Calculated properties

## amorphous SiO2 of ordinary density, built by bond switching, reaction Si-O + HCl → Si-Cl + H-O of one molecule with one Si-O bond, at one 1.63 Å bond picked for a low product, with the attacked Si bonded to 4 O, and the leaving O to 2 Si at an angle of 130° to the bond
rev-vdW-DF2 on r2SCAN+rVV10 geometries results
remark: barely checked against measurements; the glass is a bond-switching model; probably about 0.2 eV too low, to judge by coupled cluster on molecules
transition-state energy (relative to the free gas and the empty glass): 0.84 eV
activation barrier (from the molecule's lowest state beside the bond): 1.10 eV

## clean Si(111)-(2×2) adatom reconstruction, reaction PH2C(CH3)3(g) → PHC(CH3)3* + H* (dissociative adsorption; PHC(CH3)3 goes to the Si rest atom and H to the Si adatom) at an adatom and the nearest rest atom (bare Si and bare Si), 1.54 nm² cell
rev-vdW-DF2//r2SCAN+rVV10 results
remark: r2SCAN+rVV10 missed its lab check on barriers; the path was followed in a higher electronic state
transition-state energy (relative to the separated reactants): -0.79 eV
reverse barrier: 1.11 eV

## Si40C44H60 model of a-SiC:H at 42 at% H, reaction Si-Si + CH3OH → Si-OCH3 + H-Si of one molecule with one Si-Si bond, at one 2.47 Å bond picked as typical, with the attacked Si bonded to 3 C and 1 Si, and the leaving Si to 3 C and 1 Si at angles of 101°, 110° and 119° to the bond
r2SCAN+rVV10 results
remark: barely checked against measurements; the glass is a bond-switching model; probably about 0.2 eV too low, to judge by coupled cluster on molecules
transition-state energy (relative to the free gas and the empty glass): 2.75 eV
activation barrier (from the molecule's lowest state beside the bond): 0.80 eV

## glassy As2Se3, reaction Se-Se + HF → Se-F + H-Se of one molecule with one Se-Se bond, lowest found in a search over such bonds
r2SCAN+rVV10 results
remark: barely checked against measurements; a learned potential made the glass; probably about 0.2 eV too low, to judge by coupled cluster on molecules; the attacked bond doesn't fully break; a higher saddle may lie on the way
transition-state energy (relative to the free gas and the empty glass): 1.46 eV

## amorphous silicon oxyfluoride (SiOF) whose F atomic fraction is 7% (represented by Si36F8O68), reaction Si-F + H2S → Si-SH + HF of one molecule with one Si-F bond, at one 1.58 Å bond picked for a low transition state and for a low product, with the attacked Si bonded to 1 F and 3 O, and the leaving F to 1 Si
PBE0-D3(BJ) on r2SCAN+rVV10 geometries results
remark: barely checked against measurements; the glass is a bond-switching model; probably about 0.2 eV too low, to judge by coupled cluster on molecules
transition-state energy (relative to the free gas and the empty glass): 1.52 eV
activation barrier (from the molecule's lowest state beside the bond): 1.94 eV

## SiCO glass without hydrogen (carbon content 9 at.%, represented by Si42C10O64), reaction Si-C + CH3OH → Si-OCH3 + H-C of one molecule with one Si-C bond, at one 1.95 Å bond picked as typical, with the attacked Si bonded to 2 O and 2 C, and the leaving C to 4 Si at angles of 96°, 103° and 127° to the bond
r2SCAN on r2SCAN+rVV10 geometries results
remark: barely checked against measurements; the glass is a bond-switching model; probably about 0.2 eV too low, to judge by coupled cluster on molecules
transition-state energy (relative to the free gas and the empty glass): 2.23 eV
activation barrier (from the molecule's lowest state beside the bond): 2.50 eV

## Si-rich hydrogenated amorphous silicon nitride (a-SiN:H, 13 at.% H, Si52N56H16 supercell), reaction Si-N + HCl → Si-Cl + H-N of one molecule with one Si-N bond, mean over 3 typical bonds
PBE0-D3(BJ) on r2SCAN+rVV10 geometries results
remark: barely checked against measurements; the glass is a bond-switching model; probably about 0.2 eV too low, to judge by coupled cluster on molecules; many such bonds gave no path; at some sites the attacked bond doesn't fully break; at some sites a higher saddle may lie on the way
transition-state energy (relative to the free gas and the empty glass): 1.66 eV
activation barrier (from the molecule's lowest state beside the bond): 1.57 eV

## borophosphosilicate glass (Si28B6P4O75, B:P:Si = 3:2:14), reaction Si-O + CH3OH → Si-OCH3 + H-O of one molecule with one Si-O bond, at one 1.62 Å bond picked as typical, with the attacked Si bonded to 4 O, and the leaving O to 2 Si at an angle of 143° to the bond
PBE0-D3(BJ) on r2SCAN+rVV10 geometries results
remark: barely checked against measurements; the glass is a bond-switching model; probably about 0.2 eV too low, to judge by coupled cluster on molecules
transition-state energy (relative to the free gas and the empty glass): 1.64 eV
activation barrier (from the molecule's lowest state beside the bond): 1.51 eV

## amorphous Si3N4 with 4.3 F and 4.3 NH per nm², etch step (*N)SiF3 + Cl(g) → *N• + SiClF3(g) (Cl• breaking the last Si-N back bond, from the Si side; once the site has reacted with 2 HF), at a site where one Si atom starts bonded to F at 1.57, F at 1.58, F at 1.58, N at 1.67 Å, 1.16 nm² cell
RPBE//r2SCAN+rVV10 results
remark: r2SCAN+rVV10 missed its lab check on barriers; a higher saddle may lie on the way; its edge-sharing tetrahedra may be unusually reactive; one patch of a glass that a learned potential made; one site of one small amorphous model; semilocal DFT tends to lower or remove radicals' barriers; the surface is metastable, as it has a lower form; without the halogen atom's spin-orbit coupling
transition-state energy (relative to the separated reactants): 0.00 eV

## amorphous InGaZnO4, reaction In-O + NH3 → In-NH2 + H-O of one molecule with one In-O bond, lowest found in a search over such bonds
r2SCAN+rVV10 results
remark: barely checked against measurements; a learned potential made the glass; probably about 0.2 eV too low, to judge by coupled cluster on molecules; the search is unsure in glasses with a metal
transition-state energy (relative to the free gas and the empty glass): 0.68 eV

## borosilicate glass with four B to 15 Si (modelled as Si30B8O72), reaction B-O + H2 → B-H + H-O of one molecule with one B-O bond, at one 1.37 Å bond picked for a low transition state, with the attacked B bonded to 3 O, and the leaving O to 1 B and 1 Si at an angle of 124° to the bond
rev-vdW-DF2 on r2SCAN+rVV10 geometries results
remark: barely checked against measurements; the glass is a bond-switching model; probably about 0.2 eV too low, to judge by coupled cluster on molecules
transition-state energy (relative to the free gas and the empty glass): 1.76 eV
activation barrier (from the molecule's lowest state beside the bond): 1.80 eV

## glassy HfAl2O5, reaction Hf-O + H2 → Hf-H + H-O of one molecule with one Hf-O bond, at one 2.11 Å bond picked as typical, with the attacked Hf bonded to 7 O, and the leaving O to 2 Al and 1 Hf at angles of 100° and 101° to the bond
r2SCAN+rVV10 results
remark: barely checked against measurements; a learned potential made the glass; other bonds change too; probably about 0.2 eV too low, to judge by coupled cluster on molecules; the search is unsure in glasses with a metal; the attacked bond doesn't fully break
transition-state energy (relative to the free gas and the empty glass): 2.55 eV
activation barrier (from the molecule's lowest state beside the bond): 1.64 eV

## amorphous SiO_x (x = 1.75) in a supercell of composition Si40O70, reaction Si-O + HBr → Si-Br + H-O of one molecule with one Si-O bond, lowest found in a search over such bonds
rev-vdW-DF2 on r2SCAN+rVV10 geometries results
remark: barely checked against measurements; the glass is a bond-switching model; probably about 0.2 eV too low, to judge by coupled cluster on molecules
transition-state energy (relative to the free gas and the empty glass): 0.31 eV

## amorphous SiO2 with one OH group per six Si atoms (Si36O75H6 model), reaction Si-OH + H2S → Si-SH + H2O of one molecule with one Si-OH bond, at one 1.61 Å bond picked for a low transition state, with the attacked Si bonded to 4 O, and the leaving O to 1 H and 1 Si at an angle of 119° to the bond
r2SCAN+rVV10 results
remark: barely checked against measurements; the glass is a bond-switching model; probably about 0.2 eV too low, to judge by coupled cluster on molecules; the highest of 2 saddles
transition-state energy (relative to the free gas and the empty glass): 1.24 eV
activation barrier (from the molecule's lowest state beside the bond): 1.71 eV

## glassy GeS2, reaction S-S + H2O → S-OH + H-S of one molecule with one S-S bond, at one 2.02 Å bond picked as typical, with the attacked S bonded to 1 S and 1 Ge, and the leaving S to 1 S and 1 Ge at an angle of 105° to the bond
PBE0-D3(BJ) on r2SCAN+rVV10 geometries results
remark: barely checked against measurements; a learned potential made the glass; probably about 0.2 eV too low, to judge by coupled cluster on molecules; the highest of 2 saddles
transition-state energy (relative to the free gas and the empty glass): 2.67 eV
activation barrier (from the molecule's lowest state beside the bond): 2.99 eV

## glassy WO3, reaction W-O + HCl → W-Cl + H-O of one molecule with one W-O bond, at one 1.69 Å bond picked as typical, with the attacked W bonded to 5 O, and the leaving O to 1 W
PBE0-D3(BJ) on r2SCAN+rVV10 geometries results
remark: barely checked against measurements; a learned potential made the glass; its cells are open ones, with large voids; probably about 0.2 eV too low, to judge by coupled cluster on molecules; the search is unsure in glasses with a metal; the attacked bond doesn't fully break
transition-state energy (relative to the free gas and the empty glass): 0.69 eV
activation barrier (from the molecule's lowest state beside the bond): 0.57 eV

## glassy GeSe2, reaction Ge-Se + HF → Ge-F + H-Se of one molecule with one Ge-Se bond, at one 2.41 Å bond picked as typical, with the attacked Ge bonded to 4 Se, and the leaving Se to 2 Ge at an angle of 103° to the bond
PBE0-D3(BJ) on r2SCAN+rVV10 geometries results
remark: barely checked against measurements; a learned potential made the glass; probably about 0.2 eV too low, to judge by coupled cluster on molecules; includes a lasting rearrangement of the glass; a higher saddle may lie on the way
transition-state energy (relative to the free gas and the empty glass): 1.22 eV

## glassy ZrSiO4, reaction Zr-O + NH3 → Zr-NH2 + H-O of one molecule with one Zr-O bond, mean over 3 typical bonds
r2SCAN on r2SCAN+rVV10 geometries results
remark: barely checked against measurements; a learned potential made the glass; probably about 0.2 eV too low, to judge by coupled cluster on molecules; the search is unsure in glasses with a metal; at some sites the attacked bond doesn't fully break; at some sites it includes a lasting rearrangement of the glass
transition-state energy (relative to the free gas and the empty glass): 2.33 eV

## GaAs(001)-β2(2×4), clean, reaction AsH2C(CH3)3(g) → AsHC(CH3)3* + H* (dissociative adsorption) at the two atoms of one dimer (bare As and bare As), the dimer is a top one, 2.55 nm² cell
HSE06-D3(BJ)//r2SCAN+rVV10 results
remark: r2SCAN+rVV10 missed its lab check on barriers; a higher saddle may lie on the way
transition-state energy (relative to the separated reactants): 1.55 eV
reverse barrier: 0.53 eV

## GaN(0001) with 0.75 ML F (relative to top-layer Ga), ligand transfer F* + Hhfac → hfac* + HF, which hands hfac to a top Ga atom (originally bonded to 3 N and 3 F), 1.40 nm² cell
RPBE//r2SCAN+rVV10 results
remark: r2SCAN+rVV10 missed its lab check on barriers; a higher saddle may lie on the way; the polar slab has an unscreened field
transition-state energy (relative to the separated reactants): 0.44 eV

## amorphous Si40O40N18C10H14 cell representing SiOCN with 11 at.% H, reaction Si-C + HCl → Si-Cl + H-C of one molecule with one Si-C bond, at one 1.88 Å bond picked as typical, with the attacked Si bonded to 2 O, 1 N and 1 C, and the leaving C to 4 Si at angles of 105°, 111° and 122° to the bond
PBE0-D3(BJ) on r2SCAN+rVV10 geometries results
remark: barely checked against measurements; the glass is a bond-switching model; probably about 0.2 eV too low, to judge by coupled cluster on molecules; the highest of 2 saddles; a higher saddle may lie on the way
transition-state energy (relative to the free gas and the empty glass): 1.70 eV
activation barrier (from the molecule's lowest state beside the bond): 2.17 eV

## amorphous Si4O5N2, reaction Si-N + H2 → Si-H + H-N of one molecule with one Si-N bond, at one 1.8 Å bond picked for a low transition state, with the attacked Si bonded to 3 N and 1 O, and the leaving N to 3 Si at angles of 88° and 129° to the bond
PBE0-D3(BJ) on r2SCAN+rVV10 geometries results
remark: barely checked against measurements; a learned potential made the glass; probably about 0.2 eV too low, to judge by coupled cluster on molecules
transition-state energy (relative to the free gas and the empty glass): 1.33 eV
activation barrier (from the molecule's lowest state beside the bond): 1.47 eV

## glassy LaAlO3, reaction Al-O + H2O → Al-OH + H-O of one molecule with one Al-O bond, at one 1.75 Å bond picked as typical, with the attacked Al bonded to 4 O, and the leaving O to 2 Al and 2 La at angles of 85°, 121° and 126° to the bond
rev-vdW-DF2 on r2SCAN+rVV10 geometries results
remark: barely checked against measurements; a learned potential made the glass; other bonds change too; probably about 0.2 eV too low, to judge by coupled cluster on molecules; the search is unsure in glasses with a metal
transition-state energy (relative to the free gas and the empty glass): 1.22 eV

## 2×2 In adatom structure of clean InN(0001), reaction C3H8(g) → CH(CH3)2* + H* (dissociative adsorption; CH(CH3)2 goes to the In adatom and H to the In rest atom) at an adatom and the nearest rest atom (bare In and bare In), 1.30 nm² cell
r2SCAN+rVV10 results
remark: this method missed its lab check on barriers; the path was followed in a higher electronic state
transition-state energy (relative to the separated reactants): 1.36 eV
reverse barrier: 1.45 eV

## Ge(100)-(2×1) passivated with one H per dimer atom (two per dimer), etch step (*Ge)2GeI2 + I(g) → (*Ge)GeI3 + *Ge• (I• breaking the Ge-Ge back bond; once the site has reacted with 1 HI), 1.28 nm² cell
HSE06-D3(BJ)//r2SCAN+rVV10 with a ωB97M-V cluster correction results
remark: r2SCAN+rVV10 missed its lab check on barriers; a structure isn't fully relaxed; its electronic state is in doubt; semilocal DFT tends to lower or remove radicals' barriers; the saddle may be that of another motion; without the halogen atom's spin-orbit coupling
transition-state energy (relative to the separated reactants): -0.46 eV

## hydrogenated amorphous silicon carbonitride (SiCN:H) with 21% H (modelled as Si46N32C26H28), reaction Si-H + HBr → Si-Br + H2 of one molecule with one Si-H bond, at one 1.49 Å bond picked for a low transition state, with the attacked Si bonded to 1 H and 3 C, and the leaving H to 1 Si
PBE0-D3(BJ) on r2SCAN+rVV10 geometries results
remark: barely checked against measurements; the glass is a bond-switching model; this glass's gap and easiest reactions may be those of defects; probably about 0.2 eV too low, to judge by coupled cluster on molecules
transition-state energy (relative to the free gas and the empty glass): 0.52 eV
activation barrier (from the molecule's lowest state beside the bond): 0.81 eV

## glassy GeSe, reaction Ge-Se + H2 → Ge-H + H-Se of one molecule with one Ge-Se bond, at one 2.38 Å bond picked as typical, with the attacked Ge bonded to 2 Se and 2 Ge, and the leaving Se to 2 Ge at an angle of 105° to the bond
r2SCAN on r2SCAN+rVV10 geometries results
remark: barely checked against measurements; a learned potential made the glass; other bonds change too; probably about 0.2 eV too low, to judge by coupled cluster on molecules
transition-state energy (relative to the free gas and the empty glass): 1.92 eV
activation barrier (from the molecule's lowest state beside the bond): 1.23 eV

## amorphous SiOₓ with x = 1.5 (modelled as Si44O66), reaction Si-Si + HCl → Si-Cl + H-Si of one molecule with one Si-Si bond, lowest found in a search over such bonds
r2SCAN on r2SCAN+rVV10 geometries results
remark: barely checked against measurements; the glass is a bond-switching model; probably about 0.2 eV too low, to judge by coupled cluster on molecules
transition-state energy (relative to the free gas and the empty glass): 0.98 eV

## glassy Al2SiO5, reaction Si-O + H2 → Si-H + H-O of one molecule with one Si-O bond, at one 1.61 Å bond picked as typical, with the attacked Si bonded to 4 O, and the leaving O to 2 Si at an angle of 144° to the bond
r2SCAN+rVV10 results
remark: barely checked against measurements; a learned potential made the glass; other bonds change too; probably about 0.2 eV too low, to judge by coupled cluster on molecules; the search is unsure in glasses with a metal
transition-state energy (relative to the free gas and the empty glass): 2.66 eV
activation barrier (from the molecule's lowest state beside the bond): 2.80 eV

## glassy ZrO2, reaction Zr-O + H2S → Zr-SH + H-O of one molecule with one Zr-O bond, at one 2.23 Å bond picked for a low transition state, with the attacked Zr bonded to 6 O, and the leaving O to 4 Zr at angles of 96°, 100° and 121° to the bond
r2SCAN on r2SCAN+rVV10 geometries results
remark: barely checked against measurements; a learned potential made the glass; other bonds change too; probably about 0.2 eV too low, to judge by coupled cluster on molecules; the search is unsure in glasses with a metal; the attacked bond doesn't fully break
transition-state energy (relative to the free gas and the empty glass): 1.50 eV